DFT results

Task: estimate the r2SCAN meta-GGA result for the Mo Σ5(310) GB with Cl and S interstitials at sites 1 and 2, respectively.
Answer: excess volume 2.38 Å and grain boundary specific resistivity 5.188 fΩ m²